Computed values

compound  symmetry  system  theory  remark  result
intermetallic CoNi<sub>3</sub>Pt<sub>8</sub>  P-3m1  -  r2SCAN  -  maximum on-site magnetic moment 2.22 μ_B; magnetic polarization J 0.00 T; Fermi-level spin polarization magnitude 0.00 %; ferromagnetic stabilization energy relative to the lowest competing magnetic order -26 meV per magnetic atom
intermetallic Ba<sub>2</sub>Ag<sub>5</sub>Ga<sub>3</sub>  P-4m2  -  r2SCAN  -  bulk modulus K 54 GPa
Ti<sub>8</sub>C<sub>4</sub>N  R-3m  -  r2SCAN  -  formation energy per atom -1.0 eV/atom
Si<sub>3</sub>P<sub>2</sub>S<sub>3</sub>  Fm-3m  -  r2SCAN  -  atomic volume 29 Å^3/atom
CaMg<sub>7</sub>Ni<sub>2</sub>O<sub>10</sub> (calcium magnesium nickel oxide)  C2/m  -  r²SCAN+U+rVV10  -  maximum on-site magnetic moment 1.65 μ_B; magnetic polarization J 0.00 T; ferromagnetic stabilization energy relative to the lowest competing magnetic order -108 meV per magnetic atom
B6AsP5  C222  (031) surface  r2SCAN  -  surface formation energy 2.0 J/m^2
YAlSb (yttrium aluminum antimonide)  P4/nmm  -  r2SCAN  -  magnetization M 0.0 μB/atom
TiVMoN<sub>3</sub> (titanium vanadium molybdenum nitride)  P-62c  (21-30) surface  r2SCAN  -  surface formation energy 3.2 J/m^2
BaNaB<sub>3</sub>O<sub>6</sub>  C222<sub>1</sub>  -  HSE06  -  theoretical smallest direct gap 6.38 eV
Nb<sub>3</sub>BiAgNa<sub>11</sub>O<sub>16</sub>  Cm  neutral O vacancy (V<sub>O</sub>), O-rich regime  r²SCANh  -  E<sub>form</sub> 1.9 eV
intermetallic ScMgCu<sub>4</sub>  F-43m  -  r2SCAN  -  modulus of elasticity in shear 55 GPa; Young's modulus 142 GPa
α-gallium germanium telluride  -  -  r²SCAN+D4  -  modulus of elasticity in shear 21 GPa; Young's modulus 52 GPa
AlCr<sub>2</sub>N<sub>3</sub> (aluminum chromium nitride)  P-3m1  compare: mixture  RPBE  -  GGA-RPBE atomic volume 8.91 Å^3/atom; RPBE formation energy -0.564 eV/atom; RPBE max. site moment 2.17 μ_B
Sc<sub>2</sub>TeSe<sub>2</sub>  R-3m  -  r2SCAN  -  theoretical smallest direct gap 1.75 eV
Nb<sub>5</sub>La<sub>6</sub>SiO<sub>24</sub>  P-1  -  r2SCAN  the magnetic order is undecided  magnetization M 0.0 μB/atom
intermetallic CaPd<sub>6</sub>Ag  P6<sub>3</sub>/mmc  -  r2SCAN  -  crystallographic density D<sub>x</sub> 10.11 g cm⁻³; energy relative to the most stable decomposition products 32 meV/atom; cohesive energy (E<sub>coh</sub>) 3.97 eV/atom; density of states at the Fermi level 0.97 per eV per atom